Calculated properties

[DFT (r2SCAN)] α-quartz SiO₂ (space group P3₂21), silicon vacancy (VSi), M_tot = 1 μ_B at q = -1, M_tot = 0 μ_B at q = -2, metastable state at q = -2 (remark: one charge is never the lowest (negative U); such energies were too low in their lab check): vertical transition energy for radiative electron capture, initial charge state -1 = 1.93 eV, vertical defect-to-conduction-band transition energy, initial charge -2 = 4.22 eV, vertical emission energy for radiative hole capture at charge state -2 = 2.39 eV, vertical photoionization energy for hole emission from charge state -1 = 4.68 eV